Simulation summary

Calculations on a C atom (bonded to 3 H and Si; C-Si 1.84 Å) of intact adsorbed SiMe3(OEt) on dried amorphous SiO2 substrate with exposed, strained silicon sites and 1.4 × 10¹⁴ free OH groups per cm² (coverage 0.69 per nm²) with HSE06 ΔSCF on r2SCAN+rVV10 geometries (remark: its lab check passed, but had no case like this; one small patch, and a learned potential made the glass; the surface is metastable, as it has a lower form) yield a BE(C 1s) relative to E_vac of the surface prior to adsorption (single-line experimental calibration) of 289.94 eV.
Calculations on a C atom (bonded to H, 2 C and Hf; one of 9 alike) of intact adsorbed HfCp2Cl2 on clean (0001) surface of ruthenium (coverage 0.99 per nm²) with r2SCAN ΔSCF on r2SCAN+rVV10 geometries (remark: its lab check passed, but had no case like this; at best metastable, as a reacted form is lower) yield a C 1s core-level binding energy relative to EF (calibrated against one experimental peak) of 284.63 eV.